{"compound": "intermediate in the aqueous cleavage of the Si-H bond of Si(OSiH3)(SiH3)(OH)-H (a cluster model of silicon with oxygen) by water", "system": "3 further explicit waters, in pure water, associative path; at this point: adduct", "method": "ωB97M-V/SMD//B3LYP-D4", "Si-H Wiberg bond order (bond to the leaving group)": 0.83, "intrinsic atomic orbital charge on the central Si [e]": 1.24, "intrinsic atomic orbital charge on the leaving H [e]": -0.23}
{"compound": "first transition state in the aqueous oxidation of the Si-H bond of Si(NH2)3-H (a cluster model of hydrogen-rich nitride or polysilazane) by H2O2", "system": "3 further explicit waters, etchant at 1 mol/L, multistep oxidation; at this point: Si-O forms", "method": "ωB97M-V/SMD//B3LYP-D4", "remark": "the vibrations don't confirm a saddle", "Si-H Wiberg bond order (bond to the leaving group)": 0.86, "intrinsic atomic orbital charge on the central Si [e]": 1.53, "intrinsic atomic orbital charge on the leaving H [e]": -0.19, "Si-O Wiberg bond order (forming bond)": 0.07}
{"compound": "first transition state in the aqueous oxidation of the Si-H bond of Si-H at a corner of a ten-atom cage cut from silicon and capped with H, as on a (111) face (a cluster model of silicon) by H2O2", "system": "3 further explicit waters, etchant at 1 mol/L, multistep oxidation; at this point: Si-O forms and 2 H transfers", "method": "ωB97M-V/SMD//B3LYP-D4", "Si-H Wiberg bond order (bond to the leaving group)": 0.91, "intrinsic atomic orbital charge on the central Si [e]": 0.29, "intrinsic atomic orbital charge on the leaving H [e]": -0.13, "Si-O Wiberg bond order (forming bond)": 0.27}
{"compound": "second transition state in the aqueous cleavage of the Si-H bond of Si(OSiH3)3-H (a cluster model of silicon's native oxide) by F⁻", "system": "3 further explicit waters, etchant at 1 mol/L, associative path; at this point: Si-O forms, Si-H breaks and 2 H transfers", "method": "ωB97M-V/SMD//B3LYP-D4", "Si-H Wiberg bond order (bond to the leaving group)": 0.09, "intrinsic atomic orbital charge on the central Si [e]": 1.95, "intrinsic atomic orbital charge on the leaving H [e]": -0.36}